{"compound": "Be18CuBSe16S4", "space_group": "#111", "method": "DFT-HSE06", "total magnetic moment per atom [μB per atom]": 0.00}
{"compound": "rhombohedral Sb2Se3", "space_group": "#166", "experimental value": "Sb2Se3 (Pnma): formation enthalpy -30.5 kcal/mol (298 K, high-temperature calorimetry)", "method": "rev-vdW-DF2", "E_f [eV per atom]": -0.26}
{"compound": "AlGa3Li2As2Te4", "space_group": "#8", "method": "an optimally tuned hybrid with spin-orbit coupling", "computed energy gap [eV]": 1.75}
{"compound": "GaLiO2", "space_group": "#8", "method": "a calculation of effective masses (r²SCAN on HSE06's structure, without spin-orbit coupling)", "electron DOS mass [m_e]": 0.61, "DOS effective mass md* for holes [m_e]": 2.32, "mean hole effective mass mh* [m_e]": 2.52, "minimum CB to CB+1 separation ΔE_min around the CBM [eV]": 0.40, "electron effective mass in the lightest direction [m_e]": 0.37, "largest principal value of the conduction-band effective mass tensor [m_e]": 26.05}
{"compound": "RuP3", "space_group": "#204", "method": "DFT-r2SCAN", "bulk modulus K [GPa]": 162}
{"compound": "BeCu2GeTe4", "space_group": "#82", "method": "phonons at Γ and the response to a field (r²SCAN+rVV10)", "total (electronic + ionic) dielectric constant passed to AMSET": 15.2, "effective polar optical phonon energy ħω_po [meV]": 26}
{"compound": "V5P3N", "space_group": "P63/mcm", "method": "DFT-r2SCAN", "maximum magnetic moment on an individual atom [μB]": 0.50, "magnetization [T]": 0.00, "absolute value of the spin polarization at EF [%]": 0.00, "energy of the lowest non-ferromagnetic order relative to the ferromagnetic state [meV per magnetic atom]": -4}
{"compound": "BiGa3InNa3KSb15", "space_group": "#6", "system": "(103) facet", "method": "r²SCAN+rVV10", "remark": "may be polar", "surface energy σ [J/m2]": 0.57}
{"compound": "calcite-type GaBO3", "system": "temperature: 300, mass of: Ga, mass: 27.0", "method": "Boltzmann equation in r²SCAN, with Ga's mass set to 27", "coherence fraction κC/(κP + κC) at room temperature from r2SCAN BTE calculations with one element's mass modified [%]": 1.98, "relative weight of four-phonon processes in the scattering of heat-conducting phonons at room temperature after changing the mass of one atomic species (r2SCAN Boltzmann transport) [%]": 4.0, "phonon mean free path at 50% cumulative lattice thermal conductivity at room temperature (BTE, r2SCAN, one element's mass changed) [nm]": 27.8, "κL along a at room temperature (BTE, r2SCAN, one element's mass modified) [W m-1 K-1]": 27.84, "b-axis lattice thermal conductivity at room temperature (BTE, r2SCAN) with the atomic mass of one element changed [W m-1 K-1]": 27.84, "κL along c at room temperature (r2SCAN BTE, mass of one atomic species changed) [W m-1 K-1]": 28.47}
{"compound": "HgSrO2", "space_group": "#166", "method": "DD-RSH-CAM with spin-orbit coupling", "computed lowest direct band-to-band transition energy minus band gap in DD-RSH-CAM [eV]": 0.18}
{"compound": "IrSi3As3", "space_group": "Cm", "method": "DFT-r2SCAN", "bulk modulus K [GPa]": 121}
{"compound": "Y2Bi12O14(TeO3)4Te2S", "space_group": "Fmm2", "method": "Meep, on r²SCAN+rVV10 with the gap of HSE06", "ER of the wire-grid polarizer (WGP) at 248 nm [dB]": 52.2, "transmittance of the wire-grid polariser at a wavelength of 248 nm [%]": 41}
{"compound": "wurtzite MgTe", "space_group": "#186", "system": "carriers: holes", "method": "PBEsol, with HSE06's band energies", "acoustic-phonon contribution to the hole resistivity, to the nearest 5% [%]": 15, "m*_DOS,h (HSE06 bands) [m_e]": 1.54}
{"compound": "Ru4Ba3O12", "space_group": "#229", "system": "double counting: following, bands: r2scan, kelvin: 600", "method": "r²SCAN+DMFT at 600 K, paramagnetic, with an assumed rate for phonons", "DMFT resistivity at 600 K [μΩ cm]": 148}
{"compound": "KCsSb", "space_group": "#166", "system": "temperature: 300", "method": "Boltzmann equation in PET-MAD, on a structure that the potential relaxed and DFT didn't", "average phonon linewidth-to-frequency ratio at room temperature from the Boltzmann transport equation with a machine-learned interatomic potential [%]": 8.04}
{"compound": "NiS", "space_group": "#84", "method": "DFT-r2SCAN", "total magnetic moment per atom [μB per atom]": 0.00}